DFT results

| compound | symmetry | case | method | remark | γ_surf [J/m²] | observed |
|---|---|---|---|---|---|---|
| GaIn₄P₃Sb₂ | R3m | (112̄0) facet, 6.4 Å film | PET-MAD-S 1.6 (machine-learned potential) | - | 0.54 | - |
| Pd₂RhIr | C2/m | (010) facet, 5.4 Å film | LDA | doubtful: it includes the strain energy of another functional's geometry | 2.93 | - |
| Rb₂SiF₆ | Fm3̄m | (110) facet, 6.1 Å film | r2SCAN | - | 0.21 | - |
| alpha-NaS | - | (101̄0) facet, 4.4 Å film | PBE | - | 0.39 | - |
| Ag₃Zn | P6₃/mmc | (0001) facet, 11.6 Å film | MACE-MPA-0 (machine-learned potential) | - | 0.72 | - |
| low cristobalite (SiO₂) | - | (001) facet, 5.3 Å film | PBEsol | - | 2.06 | SiO2 (amorphous): mean surface energy = 0.26 J/m² (296 K, total surface energy, anhydrous, heat of solution) |
| Hf2CH | R-3m | (11-20) surface, 4.9 Å film | PBEsol | - | 2.87 | - |
| Pb₄InTe₅ | I4/mmm | (100) facet, 9.0 Å film | PBE | doubtful: it includes the strain energy of another functional's geometry | 0.20 | - |
| Al₃Ni₃Zr₂Hf | Amm2 | (010) facet, 17.8 Å film | PBE | - | 2.10 | - |
| L11 PtCu | R-3m | (10-10) surface, 4.7 Å film | LDA | doubtful: it includes the strain energy of another functional's geometry | 2.61 | - |
| Sc2GaN3 | P-3m1 | (10-10) surface, 5.5 Å film | LDA | doubtful: it includes the strain energy of another functional's geometry | 2.08 | - |
| Mg2SnO4 | Pbam | (100) surface, 10.4 Å film | PBE+D3 | doubtful: it includes the strain energy of another functional's geometry | 1.84 | - |